Q: What does hybrid DFT (HSE06) give for orthorhombic Ge1 Pt1 Si1 [Imm2] (remark: without LO-TO splitting)?
A: The highest phonon wavenumber at q = 0 (without LO–TO splitting) is 264 1/cm.

Q: What does BEEF-vdW give for trigonal Mo1 Se1 Te1 [P-3m1] (remark: without LO-TO splitting)?
A: The highest phonon wavenumber at q = 0 (without LO–TO splitting) is 279 1/cm.